| Crystal | Functional | Remark | Result |
|---|---|---|---|
| Σ3 (110) twist grain boundary in fcc Al | r2SCAN | this method missed its lab check | grain boundary energy 0.613 J/m²; excess volume per area 0.44 Å |
| Σ37 (610)[001] symmetric tilt grain boundary in fcc Rh | RPBE | the same calculation in r2SCAN missed its lab check | grain boundary energy 1.397 J/m² |
| the Σ57 (445)[1-10] symmetric tilt grain boundary in fcc Cu | RPBE | the same calculation in r2SCAN missed its lab check; a lower structure may exist; may depend on the cell's size | grain boundary energy 0.475 J/m² |